DFT results

Q: What does r²SCAN molecular dynamics give for one impact of a neutral 25 eV Ar atom on α-Al2O3(0001) covered by 15.3 bridging OH groups per nm² (perpendicular incidence, path 1.44 Å from H lying 0.8 Å above the top and 0.95 Å from O lying at the top itself, slab temperature 0 K) (remark: not checked against measurements; one trajectory, not a mean)?
A: The polar exit angle θf of scattered Ar, measured from the normal is 5 degrees and the angle through which the reflected Ar projectile is deflected from its original direction is 175 degrees.